Calculated properties

Q: What does transition-state theory on r²SCAN+rVV10 give for the reaction [C4H9S]* + HfCp(OMe)3 → OMe* + [C4H9S]Hf(C5H5)(OMe)2 (HfCp(OMe)3 = (cyclopentadienyl)trimethoxohafnium) at a full inhibitor layer of butanethiol (bound by BuSH → C4H9S* + ½ H2; 6.1 per nm²), less one molecule per cell, on bare (110) face of tungsten (1.48 nm² cell, gas at 10 Pa) (remark: not checked against measurements; from a constrained structure, not a true saddle; the reference layer relaxed to a lower form; with estimated vibrations)?
A: The log10(A / s⁻¹) for the reaction from the adsorbed state at 250 °C is 7.1 and the log10 of the forward rate constant from the adsorbed state (s⁻¹) at 250 °C is -24.7.

Q: What does transition-state theory on r²SCAN+rVV10 give for the reaction Y(MeCp)3 → Y(MeCp)2* + MeCp* (Y(MeCp)3 = tris(methylcyclopentadienyl)yttrium) at a full inhibitor layer of butanethiol (bound by BuSH → C4H9S* + ½ H2; 5.6 per nm²) on pristine (100) surface of TiN (1.78 nm² cell, gas at 10 Pa) (remark: not checked against measurements; a structure isn't fully relaxed; a surface atom is drawn up, over an unknown barrier; from a constrained structure, not a true saddle; its electronic state is in doubt; the reference layer relaxed to a lower form; with estimated vibrations)?
A: The log10(A / s⁻¹) for the reaction from the adsorbed state at 250 °C is 12.0 and the log10 of the forward rate constant from the adsorbed state (s⁻¹) at 250 °C is -66.2.

Q: What does transition-state theory on r²SCAN+rVV10 give for the reaction TiCl4 → TiCl3* + Cl* at a full inhibitor layer of bis(dimethylamino)dimethylsilane (bound by SiMe2(NMe2)2 → SiC6H17N2* + ½ H2; 1.9 per nm²) on bare Ru(0001) (1.57 nm² cell, gas at 10 Pa) (remark: not checked against measurements; from a constrained structure, not a true saddle; the adsorbed precursor is ionized, so this holds only at about one per cell; the inhibitors move aside, over an unknown barrier; the rate leaves out the wait in a deeper state, so may be far too fast; the top may be a constrained point on the way into the layer; with estimated vibrations)?
A: The log10(A / s⁻¹) for the reaction from the adsorbed state at 250 °C is 12.1 and the log10 of the forward rate constant from the adsorbed state (s⁻¹) at 250 °C is 11.9.

Q: What does transition-state theory on r²SCAN+rVV10 give for the reaction Hf(MeCp)2Me2 → HfC13H17* + CH3* (Hf(MeCp)2Me2 = dimethylbis(methylcyclopentadienyl)hafnium) on Mo native oxide, modeled as a-MoO3 with 4.1 OH/nm² (1.46 nm² cell, gas at 10 Pa) (remark: this method missed its lab check on sticking probabilities; a higher saddle may lie on the way; a spin crossing wasn't calculated; its electronic state is in doubt; one patch of a glass that a learned potential made; the path was followed in a higher electronic state; with estimated vibrations)?
A: The log10(A / s⁻¹) for the reaction from the adsorbed state at 250 °C is 12.0 and the log10 of the forward rate constant from the adsorbed state (s⁻¹) at 250 °C is 4.6.

Q: What does transition-state theory on r²SCAN+rVV10 give for the reaction InCp → C5H4In* + H* (by C-H scission; InCp = (cyclopentadienyl)indium) at a full inhibitor layer of butanethiol (bound by BuSH → C4H9S* + ½ H2; 5.9 per nm²) on bare (110) face of molybdenum (1.54 nm² cell, gas at 10 Pa) (remark: not checked against measurements; from a constrained structure, not a true saddle; the inhibitors move aside, over an unknown barrier; the top may be a constrained point on the way into the layer; with estimated vibrations)?
A: The log10(A / s⁻¹) for the reaction from the adsorbed state at 250 °C is 12.1 and the log10 of the forward rate constant from the adsorbed state (s⁻¹) at 250 °C is -17.2.

Q: What does transition-state theory on r²SCAN+rVV10 give for the reaction Si-H* + Ru(dmbd)(CO)3 → Si-Ru(CO)3(dmbd·H)* (Ru(dmbd)(CO)3 = tricarbonyl(2,3-dimethylbutadiene)ruthenium) on (2×1)-reconstructed Si0.5Ge0.5(100) with each dimer atom capped by one H (1.22 nm² cell, gas at 10 Pa) (remark: this method missed its lab check on sticking probabilities; one random arrangement of the alloy; the saddle may be that of another motion; with estimated vibrations)?
A: The log10(A / s⁻¹) for the reaction from the adsorbed state at 250 °C is 12.4 and the log10 of the forward rate constant from the adsorbed state (s⁻¹) at 250 °C is -1.0.

Task: estimate the transition-state theory on r²SCAN+rVV10 result for the reaction MoO2Cl2 → MoO2Cl* + Cl* at a full inhibitor layer of (dimethylamino)trimethylsilane (bound by SiMe3(NMe2) + F* → C2H6N* + SiC3H9F; 2.5 per nm²) on non-crystalline HfO2 with an areal fluorine density of 6.7 atoms nm⁻² (1.19 nm² cell, gas at 10 Pa) (remark: not checked against measurements; from a constrained structure, not a true saddle; one patch of a glass that a learned potential made; the slab has a lower form; with estimated vibrations).
Answer: log10(A / s⁻¹) for the reaction from the adsorbed state at 400 °C 13.2 and log10 of the forward rate constant from the adsorbed state (s⁻¹) at 400 °C 9.3

Task: estimate the transition-state theory on r²SCAN+rVV10 result for the reaction Ru(tmm)(CO)3 → Ru(tmm)(CO)2* + CO* (Ru(tmm)(CO)3 = tricarbonyl(trimethylenemethane)ruthenium) at a full inhibitor layer of hexafluoroacetylacetone (enol) (bound by Hhfac → C5HO2F6* + ½ H2; 2.7 per nm²) on bare (111) face of copper (1.48 nm² cell, gas at 10 Pa) (remark: not checked against measurements; a higher saddle may lie on the way; from a constrained structure, not a true saddle; the inhibitors move aside, over an unknown barrier; with estimated vibrations).
Answer: log10(A / s⁻¹) for the reaction from the adsorbed state at 250 °C 12.6, log10 of the forward rate constant from the adsorbed state (s⁻¹) at 250 °C -6.1 and log10 of the forward rate per site in s⁻¹ at 250 °C, ignoring the reverse reaction -16.0